DFT results

| Formula | Case | Functional | Highest ν_harm [cm⁻¹] |
|---|---|---|---|
| [VF3(OH)(H2O)2] (solvent: water) | distorted Oh, 2S+1 = 2 | B3LYP-D4/C-PCM with no outer waters | 3826 |
| [LaF(H2O)8]²⁺ in aqueous solution | capped square antiprismatic, singlet | B3LYP-D4/C-PCM with no outer waters | 3841 |
| aqueous [Ru(C3H4N2)2(H2O)4]³⁺ ion | octahedral, doublet, ligand bound by 2 ring N, protonated at ring N ×2; ligand, in any protonation state: pyrazole | B3LYP-D4/C-PCM with no outer waters | 3788 |
| aqueous [In(C2H6O2)(H2O)5]³⁺ | octahedral, singlet, ligand bound by 1 alcohol OH, protonated at alcohol O and coordinated alcohol O; ligand, in any protonation state: ethylene glycol | B3LYP-D4/C-PCM with no outer waters | 3788 |